First-principles data

| formula | space group | functional | result |
|---|---|---|---|
| lanthanum rhodium silicide (La2Rh2Si) | C2/c, #15 | DFT (r2SCAN) | imaginary part of the dielectric constant due to interband transitions at 3 eV 18; imaginary part of the dielectric constant due to interband transitions at 5 eV 8.4 |
| Ca-Au-Cd compound CaAuCd | Pnma, #62 | DFT (r2SCAN) | volume-specific absorption cross-section σ_abs/V of a small sphere in H₂O (400–700 nm) 24 μm²/μm³; volume-specific absorption cross-section σ_abs/V of a small sphere in H₂O (700–1350 nm) 5.5 μm²/μm³ |
| potassium dysprosium oxide (KDyO2) | R-3m, #166 | DFT (r2SCAN) | me* (DOS) 1.5 m_e; 300 K effective density of conduction-band states NC 4.6e+19 cm^-3; energy offset of the second conduction band from the first 2.53 eV; valence-band hole effective mass 2.0 m_e; mh* (DOS) 4.1 m_e; effective valence band density of states (300 K) 2.1e+20 cm^-3 |
| strontium nickel silver arsenide (Sr2NiAgAs2) | P-6m2, #187 | DFT (r2SCAN) | L* 64; CIE a* 3; CIELAB b* -4; chroma C* 5 |
| Ba-Ca-La-Pt compound BaCa2LaPt | P4/mmm, #123 | DFT (r2SCAN) | mean Bader charge on barium atoms 0.59 e; mean Bader charge on calcium atoms 1.15 e; mean Bader charge on lanthanum atoms 0.12 e; mean Bader charge on platinum atoms -3.01 e |
| Mg-Pd-Pt compound Mg3Pd12Pt | P4/mmm, #123 | DFT (r2SCAN) | N(EF) including spin-orbit coupling 1.13 per eV per atom |
| Br1 Cl2 I2 Rb6 | C2/m, #12 | r2SCAN+rVV10 | magnetic moment per atom 0.09 Bohr magnetons per atom |
| N1 S3 Te4 Y8 | R-3m, #166 | DFT (r2SCAN) | ΔEf -1.82 eV/atom |
| rubidium tantalum chloride (Rb2TaCl6) | I4/mmm, #139 | r2SCAN+rVV10 | volume 27.4 A^3/atom |
| Ca2EuI6 | C2/m | r2SCAN+rVV10 | hole eff. mass (in-plane) 17 m_e; mh* (DOS) 12 m_e; effective valence band density of states (300 K) 1e+21 cm^-3; energy offset ΔE to the next same-spin valence band 0.00 eV; energy spacing ΔE between the α- and β-spin valence-band tops 2.55 eV |
| Sc-Ta-Co compound ScTa2Co9 | R-3m, #166 | DFT (r2SCAN) | ωp 2.66 eV; RMS Fermi velocity 1.83 ×10⁵ m/s; electrical resistivity times electron MFP 15.1 ×10⁻¹⁶ Ω m²; minimum unscreened plasma frequency 2.42 eV; largest intraband plasma frequency 2.78 eV; electrical resistivity times electron mean free path (ρ·λ) for transport along the best axis 13.8 ×10⁻¹⁶ Ω m² |
| Sr-Ag-Al compound Sr6Ag2Al | Fmmm, #69 | DFT (r2SCAN) | electric field gradient Vzz at Ag 0.57 ×10²¹ V/m²; ηQ(Ag) 0.58; electric field gradient Vzz at Al -0.29 ×10²¹ V/m²; ηQ(Al) 0.05; magnitude of the Al quadrupole coupling constant 1.02 MHz; highest NQR transition frequency for Al 0.307 MHz |
| Y2Rh5Zn2Sn | P4/mbm | DFT (r2SCAN) | average Bader volume per Y atom 14.3 Å3; average Bader volume per Rh atom 19.6 Å3; average Bader volume per Zn atom 11.8 Å3; average Bader volume per Sn atom 17.9 Å3 |
| Ti-Nb-Rh compound TiNb2Rh | P4mm, #99 | DFT (r2SCAN) | minimum titanium–rhodium bond distance d_min 2.75 Å; minimum niobium–rhodium bond distance d_min 2.77 Å; minimum titanium–niobium bond distance d_min 2.78 Å |
| LiBr·2H2O | P21/c, #14 | r2SCAN+rVV10 | mean Bader charge on lithium atoms 0.91 e; mean Bader charge on oxygen atoms -1.27 e; mean Bader charge on hydrogen atoms 0.60 e; mean Bader charge on bromine atoms -0.76 e |
| Ba-Fe-Zn-Ga compound BaFeZnGa2 | P4/mmm, #123 | DFT (r2SCAN) | average Bader volume per Ba atom 26.2 Å3; average Bader volume per Fe atom 15.5 Å3; average Bader volume per Zn atom 20.8 Å3; average Bader volume per Ga atom 22.8 Å3 |
| Cl8 Cu2 Na1 Te1 | P-1, #2 | r2SCAN+rVV10 shifted to the HSE06 gap | theoretical E_onset − Eg 0.06 eV; direct absorption onset at α = 10 μm⁻¹ 0.89 eV; α_dir(589 nm) 1.4 per μm; ideal solar cell efficiency for a 0.5 μm thick absorber with direct absorption only 21.2 % |
| F7 O5 V4 | P1, #1 | hybrid DFT (HSE06) | theoretical band gap 2.62 eV |
| F1 O11 V6 | C2, #5 | r2SCAN+U | ωp 1.35 eV; RMS Fermi velocity 1.94 ×10⁵ m/s; electrical resistivity times electron MFP 55.6 ×10⁻¹⁶ Ω m²; minimum unscreened plasma frequency 0.99 eV; largest intraband plasma frequency 1.74 eV; electrical resistivity times electron mean free path (ρ·λ) for transport along the best axis 35.4 ×10⁻¹⁶ Ω m² |
| Cr1 P1 Se3 | Pnma, #62 | r2SCAN+rVV10 | hull distance 58 meV atom⁻¹; cohesive energy 3.49 eV/atom; ρ_calc 4.75 g cm⁻³ |
| Sr-Pd-Al compound Sr2PdAl2 | C2/c, #15 | DFT (r2SCAN) | elastic stiffness constant C44 17.5 GPa; elastic stiffness constant C55 16.5 GPa; elastic stiffness constant C66 19.4 GPa; elastic stiffness constant C15 5.8 GPa; elastic stiffness constant C25 -1.7 GPa; elastic stiffness constant C35 -15.8 GPa |
| Ag2 As1 In1 S4 | P1, #1 | DFT (r2SCAN) | mh* (2° from a) 0.43 m_e; hole effective mass at 10° from [011] 2.8 m_e; hole effective mass at 11° from [11−1] 4.4 m_e |
| sodium lithium neptunium selenide (Na3LiNp2Se6) | C2/m, #12 | hybrid DFT (HSE06) | theoretical minimum vertical gap between the valence and conduction bands 2.21 eV |
| ordered PtTe1.5S0.5 | C2/m, #12 | r2SCAN+rVV10 | number of 5d electrons per platinum atom in filled states 8.7; band center ε_5d − EF of occupied Pt states -4.34 eV; number of 5s electrons per tellurium atom in filled states 1.9; band center ε_5s − EF of occupied Te states -11.83 eV; number of 5p electrons per tellurium atom in filled states 4.1; band center ε_5p − EF of occupied Te states -3.56 eV |
| calcium copper phosphide (CaCu8P4) | I4/m, #87 | DFT (r2SCAN) | imaginary part of the dielectric constant due to interband transitions at 3 eV 14; imaginary part of the dielectric constant due to interband transitions at 5 eV 6.9 |
| LiCuF5 | C2/c | DFT (r2SCAN) | number of 3d electrons per copper atom in filled states 8.5; occupied Cu 3d band centre relative to the VBM -4.13 eV; number of 2p electrons per fluorine atom in filled states 5.5; occupied F 2p band centre relative to the VBM -1.96 eV |
| Y-Co-Zn compound Y4Co3Zn | Pmm2, #25 | DFT (r2SCAN) | shortest Co–Co bond length 2.26 Å; minimum cobalt–zinc bond distance d_min 2.48 Å; minimum yttrium–cobalt bond distance d_min 2.85 Å; minimum yttrium–zinc bond distance d_min 2.95 Å |
| silver nickel fluoride (Ag2NiF8) | P21/c, #14 | r2SCAN+U | bulk elastic modulus 37 GPa |
| Cr1 F1 Mo1 O4 | P4/nmm, #129 | r2SCAN+U | electric field gradient Vzz at F 14.5 ×10²¹ V/m²; ηQ(F) 0.00 |
| LaPd2PtSi | P4mm | DFT (r2SCAN) | minimum platinum–silicon bond distance d_min 2.34 Å; minimum palladium–silicon bond distance d_min 2.39 Å; minimum lanthanum–platinum bond distance d_min 3.05 Å |
| palladium thallium antimonide (Pd5TlSb) | P4/mmm, #123 | DFT (r2SCAN) | L* 85; CIE a* 0.00; CIELAB b* 7; chroma C* 7 |
| rubidium nickel fluoride (Rb3NiF7) | P4/mbm, #127 | r2SCAN+U | minimum nickel–fluorine bond distance d_min 1.78 Å; minimum rubidium–fluorine bond distance d_min 2.78 Å |